First-principles data

r²SCAN+U+rVV10 gives Cl<sub>8</sub>Fe<sub>2</sub>Pt (C2/m, monoclinic) a calculated lowest direct bandgap of 1.93 eV and a calculated band gap in the presence of spin-orbit coupling of 1.69 eV. r²SCAN+rVV10 predicts that Th(NO<sub>3</sub>)<sub>2</sub>(OH)<sub>2</sub>·2H<sub>2</sub>O (C2/c, monoclinic) has a calculated lowest direct bandgap of 4.17 eV and a calculated band gap in the presence of spin-orbit coupling of 4.13 eV. HSE06 predicts that Cl<sub>6</sub>Li<sub>2</sub>MgSr (R3, rhombohedral) has a calculated lowest direct bandgap of 6.89 eV and a calculated band gap in the presence of spin-orbit coupling of 6.87 eV. HSE06 gives K<sub>2</sub>NpS<sub>4</sub>U (P2/m, monoclinic) a calculated lowest direct bandgap of 0.68 eV.